Ba₂Pd₂Ag in Immm; r2SCAN; elastic constant (C44): 14.3 GPa; elastic constant (C55): 11.9 GPa; elastic constant (C66): 25.2 GPa